Simulation summary

Within r2SCAN+rVV10//rev-vdW-DF2, Ru(PF2)(PF3) adsorbed on Ru(0001) (remark: the same calculation in rev-vdW-DF2 missed its lab check) is found to have a formation energy ΔE$_{f}$ with respect to solid ruthenium and gaseous HF, PH$_{3}$ and H$_{2}$ of -5.42 eV.
Within rev-vdW-DF2, CCHCHCHCCH2CH2CO adsorbed on Rh(211) (remark: this method missed its lab check) is found to have a formation energy relative to CH$_{4}$(g), H$_{2}$O(g) and H$_{2}$(g) of 6.76 eV.
IrO(CH$_{2}$CHCH$_{2}$) adsorbed on the Ir (211) facet was studied in r2SCAN+rVV10//rev-vdW-DF2 (remark: the same calculation in rev-vdW-DF2 missed its lab check), where its formation energy ΔE$_{f}$ with respect to solid iridium and gaseous CH$_{4}$, H$_{2}$O and H$_{2}$ equals 2.11 eV.
Within r2SCAN+rVV10//rev-vdW-DF2, CH$_{2}$NCHC(CH$_{2}$)O adsorbed on the Cu (111) facet (remark: the same calculation in rev-vdW-DF2 missed its lab check) is found to have a reaction energy of formation from gaseous CH$_{4}$, NH$_{3}$, H$_{2}$O and H$_{2}$ of 6.12 eV.
F_O in a-InGaZnO$_{4}$ (oxygen position formerly bound to gallium (2.02 Å) and indium (2.11, 2.16, 2.29 Å), electron chemical potential at the CBM, atomic references ½F$_{2}$ and ½O$_{2}$) was studied in r²SCAN (remark: a learned potential made the glass; not checked against measurements; one site in one model), where its formation energy of the defect in the +1 charge state equals -1.25 eV.
CHC(O)CHC adsorbed on the Mo (110) facet was studied in rev-vdW-DF2 (remark: this method missed its lab check), where its formation energy relative to CH$_{4}$(g), H$_{2}$O(g) and H$_{2}$(g) equals 3.15 eV.
SiIN(CH3)2 adsorbed on Si-terminated C54-TiSi2(111) was studied in RPBE//rev-vdW-DF2 (remark: the same calculation in rev-vdW-DF2 missed its lab check), where its E$_{form}$ relative to CH$_{4}$, NH$_{3}$, SiH$_{4}$, HI and H$_{2}$ gases equals 1.34 eV.
CH3CH2CH2 adsorbed on Si-terminated CoSi2(111) was studied in rev-vdW-DF2 (remark: this method missed its lab check), where its ΔE$_{form}$ (ref. CH$_{4}$(g) and H$_{2}$(g)) equals 1.31 eV.
Within rev-vdW-DF2, SiH2Cl adsorbed on Si-terminated tetragonal MoSi2(112) precovered with 14.5 F per nm² (1.24 nm² cell) (remark: this method missed its lab check on clean surfaces; the surface itself rearranges; the layer rearranges into a higher form than its reference, and a lower one may exist; the layer has a lower arrangement that the search missed; may include a further rebuilding of the surface) is found to have a formation energy relative to SiH$_{4}$(g), HCl(g) and H$_{2}$(g) of -0.84 eV.
interstitial O near the interfaces of HfO$_{2}$ on an interfacial SiO$_{2}$ layer on Si(001) (6.5 Å into the Si from interface 1, the upper (001) face of Si against SiO2, bonded to 2 Si at charge 0, Fermi level at the VBM of Si, against O2 molecules) was studied in HSE (remark: one site in one model; not converged with the cell's size; not checked against measurements), where its formation energy, charge state 0 equals -2.75 eV.
AlH$_{3}$Cl on the Al/Co-terminated (110) surface of CoAl was studied in optB88-vdW//rev-vdW-DF2 (remark: the same calculation in rev-vdW-DF2 missed its lab check), where its energy of formation from Al(s), HCl(g) and H$_{2}$(g) equals -3.68 eV.
CoF on the Co/Si-terminated (100) surface of CoSi was studied in RPBE//rev-vdW-DF2 (remark: the same calculation in rev-vdW-DF2 missed its lab check), where its energy of formation from Co(s), HF(g) and H$_{2}$(g) equals 0.10 eV.
a C vacancy near the interface of SiO2 on 4H-SiC(1-100) (5.6 Å into the 4H-SiC from interface 1, at a site bonded to 4 Si, Fermi level at the VBM of 4H-SiC, against graphite) was studied in HISS (remark: one site in one model; not checked against measurements), where its formation energy, charge state +2 equals 1.31 eV, its formation energy, charge state +1 equals 3.11 eV, its formation energy, charge state 0 equals 5.15 eV and its formation energy, charge state -1 equals 8.19 eV.
oxygen vacancy (V_O) close to the interface between amorphous HfO$_{2}$ and amorphous In$_{3}$GaZn$_{2}$O$_{8}$ (mixed Hf/Zn coordination (2 Hf, 1 Zn), 0.1 Å inside a-HfO$_{2}$ from interface 1, E$_{F}$ at the top of the a-In$_{3}$GaZn$_{2}$O$_{8}$ valence band, μ set by molecular O$_{2}$) was studied in r²SCAN (remark: one site in one model; not converged with the cell's size; a lower structure may be missing; not checked against measurements), where its formation energy, charge state +2 equals 0.25 eV.
TaBr2 adsorbed on N-terminated ε-TaN(10-11) was studied in optB88-vdW//rev-vdW-DF2 (remark: the same calculation in rev-vdW-DF2 missed its lab check), where its energy of formation from Ta(s), HBr(g) and H$_{2}$(g) equals -3.83 eV.
Within rev-vdW-DF2, Nb(CH$_{3}$O) adsorbate on NbSi$_{2}$(10-12), Si-terminated (remark: this method missed its lab check) is found to have a formation energy ΔE$_{f}$ with respect to solid niobium and gaseous CH$_{4}$, H$_{2}$O and H$_{2}$ of -0.52 eV.